CdPbTe2 (R-3m), point defect Al_Cd, x_Al = 25%
functional: r2SCAN+SOC
density of states within about 0.4 eV of the Fermi energy: 0.199 states/eV per atom

Ti3B2Si (P63/mmc)
functional: PBEsol
density of states within about 0.4 eV of the Fermi energy: 0.565 states/eV per atom

Ag (Fm-3m)
functional: PBE
remark: doubtful
density of states within about 0.4 eV of the Fermi energy: 0.274 states/eV per atom

NbZrC2 (R-3m), point defect Sc_Zr, x_Sc = 14.3%
functional: r2SCAN
density of states within about 0.4 eV of the Fermi energy: 0.285 states/eV per atom

Ge2InSbTe5 (P3m1), point defect As_Te (site 3 of 5), sublattice concentration 1/20
functional: LDA
density of states within about 0.4 eV of the Fermi energy: 0.305 states/eV per atom

W2NbTaSe8 (Pmm2), neutral point defect Nb_W (site 1 of 2), 24-atom supercell
functional: PBE+D3(BJ)
remark: doubtful
density of states within about 0.4 eV of the Fermi energy: 0.511 states/eV per atom

Zr2Si (I4/mcm), Ge substituting for Si, 1 in 8
functional: PBEsol
density of states within about 0.4 eV of the Fermi energy: 0.569 states/eV per atom

CaBaGe2O6 (P4/mmm)
functional: PBEsol
density of states within about 0.4 eV of the Fermi energy: 0.019 states/eV per atom

hcp Ti, point defect Zr_Ti, sublattice concentration 1/36
functional: PBE
density of states within about 0.4 eV of the Fermi energy: 1.262 states/eV per atom

Ti3Hf2C5 (R-3m)
functional: r2SCAN
density of states within about 0.4 eV of the Fermi energy: 0.141 states/eV per atom

AlZr2Hf2ScN2 (P3m1)
functional: PBE
density of states within about 0.4 eV of the Fermi energy: 0.645 states/eV per atom

Ti2Zr2HfN5 (Cm), point defect O_N (next to 1 Hf, 1 Ti and 4 Zr), sublattice concentration 1/15
functional: r2SCAN
density of states within about 0.4 eV of the Fermi energy: 0.367 states/eV per atom

β-AlLi (Fd-3m), point defect Cu_Li, sublattice concentration 1/16
functional: PBE
density of states within about 0.4 eV of the Fermi energy: 0.179 states/eV per atom

PdTiGe (P-62m)
functional: LDA
density of states within about 0.4 eV of the Fermi energy: 0.667 states/eV per atom

InSbTe3 (R3m)
functional: PBE+D3(BJ)
remark: doubtful
density of states within about 0.4 eV of the Fermi energy: 0.251 states/eV per atom

Zr2As3P (Pm)
functional: r2SCAN
density of states within about 0.4 eV of the Fermi energy: 0.161 states/eV per atom

Ga2AlPSb2 (P3m1), As substituting for Sb (next to 1 Al and 3 Ga), 1 in 8
functional: r2SCAN
density of states within about 0.4 eV of the Fermi energy: 0.041 states/eV per atom

θ-CuAl2 (I4/mcm), point defect Pd_Cu, sublattice concentration 1/8
functional: r2SCAN
density of states within about 0.4 eV of the Fermi energy: 0.338 states/eV per atom

W2RbO6 (Fm-3m), neutral point defect V_W, 36-atom supercell
functional: PBEsol
remark: doubtful
density of states within about 0.4 eV of the Fermi energy: 0.294 states/eV per atom

Al3Cu3AgPt5 (P2/m)
functional: revPBE+SOC
density of states within about 0.4 eV of the Fermi energy: 0.224 states/eV per atom

NbTa2TiC4 (P2/m)
functional: rev-vdW-DF2
density of states within about 0.4 eV of the Fermi energy: 0.310 states/eV per atom

WNbS2Se2 (P-6m2)
functional: PBE+D3(BJ)
remark: doubtful
density of states within about 0.4 eV of the Fermi energy: 0.422 states/eV per atom

TiHfN (Cmmm), point defect Pb_Hf, x_Pb = 12.5%
functional: LDA
density of states within about 0.4 eV of the Fermi energy: 0.541 states/eV per atom

CaCuP (P63/mmc), Zn substituting for Cu, 1 in 8
functional: PW91
remark: doubtful
density of states within about 0.4 eV of the Fermi energy: 0.231 states/eV per atom